Simulation summary

At the HSE06 level, C on Te's site in alpha-GeTe (R3m) shows a shortest C–Ge separation, defect charge -2 of 2.06 Å and an off-center distance of the C dopant, charge state -2 of 0.58 Å.
At the r2SCAN+rVV10 level, S-site C in Ge$_4$Se$_3$S (No. 2) (ordered phase of the alloy) shows a shortest C–Ge separation, defect charge 0 of 1.83 Å, an off-center distance of the C dopant, charge state 0 of 0.44 Å, a shortest C–Ge separation, defect charge -2 of 2.02 Å and an off-center distance of the C dopant, charge state -2 of 0.28 Å.
According to HSE06, Se-site C in orthorhombic germanium(II) selenide has a shortest C–Ge separation, defect charge 0 of 1.81 Å, an off-center distance of the C dopant, charge state 0 of 0.62 Å, a shortest C–Ge separation, defect charge -1 of 2.00 Å, an off-center distance of the C dopant, charge state -1 of 0.43 Å, a shortest C–Ge separation, defect charge -2 of 2.00 Å and an off-center distance of the C dopant, charge state -2 of 0.39 Å.